Calculated properties

BiS$_{3}$Sb (space group R3m, no. 160); PBE+D3(BJ); density: 5.771 g/cm³; mean NN distance: 2.737 Å; lattice constant a: 3.947 Å; c-axis length: 27.32 Å; average first-shell bond length around the S site: 2.809 Å
LiGaS2 (space group R3m); PBEsol+D3; heat of formation: -1.0 eV atom⁻¹
Cs$_{2}$FH (space group R$\bar{3}$m, no. 166), uniaxial [0001] strain of +1.2%; LDA; calculated min. direct gap: 3.133 eV
BrLiNV (space group P$\bar{6}$m2, no. 187), under 6 GPa; r2SCAN; DOS within ~0.2 eV of E$_{F}$: 0.222 states/eV per atom; spin polarisation in the vicinity of the Fermi level: 82.77 %; max. atomic spin moment m$_{s}$: 1.032 μ_B